DFT results

Q: What does r²SCAN+rVV10 give for a surface O atom (bonded to H and 2 Zn; accepting an H bond from O; 0.2 Å above the adsorbate-free surface's top heavy atom) beside the adsorbed product of the step O-H* + InEt3 → O-InEt2* + C2H6 on hydroxylated wurtzite ZnO(0001) surface with 5.6 OH per nm² in bridge sites (surface concentration Γ = 0.92 nm⁻²) (remark: the slab has an unscreened polarization field; the product may have lower forms)?
A: The length of the O–H bond is 0.96 Å, the shortest O–Zn bond is 2.06 Å, the largest bonded O–Zn distance is 2.08 Å and the d(H···A) of the H-bond accepted from O is 2.05 Å.

Q: What does r²SCAN+rVV10 give for a surface O atom (bonded to H and 2 Zr, and to Hf of the adsorbate; 0.2 Å above the adsorbate-free surface's top heavy atom) beside the adsorbed product of the step O-Hf(NMe2)3* + H2O → O-Hf(NMe2)2(OH)* + HNMe2 (earlier: Hf(NMe2)4 binds at O-H and loses NMe2 as HNMe2) on hydroxylated m-ZrO2(001) at a bridging OH coverage of 7.5 nm⁻² (surface concentration Γ = 0.93 nm⁻²) (remark: the product may have lower forms)?
A: The length of the O–H bond is 0.96 Å, the shortest O–Zr bond is 2.20 Å, the largest bonded O–Zr distance is 2.50 Å and the length of the O-Hf bond to the adsorbed species is 2.18 Å.

Task: estimate the r²SCAN+rVV10 result for a surface O atom (bonded to H and Ti, and to Al of the adsorbate; donating an H bond to O; level with the adsorbate-free surface's top heavy atom) beside intact adsorbed AlCl3 on surface-hydroxylated anatase TiO2(001) (4.7 OH_t/nm²) (surface concentration Γ = 0.78 nm⁻²) (remark: the real surface's full reconstruction is left out).
Answer: length of the O–H bond 1.04 Å, length of the O–Ti bond 1.90 Å, length of the O-Al bond to the adsorbed species 1.81 Å and H-bond distance between its own H and the accepting O atom 1.43 Å

Q: What does r²SCAN+rVV10 give for a surface O atom (bonded to H and 3 Y; 0.2 Å above the adsorbate-free surface's top heavy atom) beside reacted EtOH (split into C2H5O (on Y) and H (on O)) on clean (111) facet of bixbyite-structured Y2O3 (surface concentration Γ = 0.52 nm⁻²) (remark: other products may be lower)?
A: The length of the O–H bond is 0.96 Å, the shortest O–Y bond is 2.40 Å and the largest bonded O–Y distance is 2.45 Å.